{"compound": "CuMnGaS3", "space_group": "P1", "method": "HSE06", "net moment [μB/atom]": 0.83}
{"compound": "Ni4ZnO5", "system": "(001) film, about 7 Å thick ({110} on the underlying cubic axes), with Mn for the outermost Ni", "method": "PBEsol+U", "net moment [μB/atom]": 1.40}
{"compound": "MnRhCoSi", "space_group": "F-43m, no. 216", "method": "r2SCAN", "net moment [μB/atom]": 1.25}
{"compound": "PtNi2", "system": "(001) film, about 11 Å thick", "method": "HSE12s", "remark": "doubtful: the cells may be in different spin or electronic states, so their differences needn't come from the stated change", "net moment [μB/atom]": 0.91}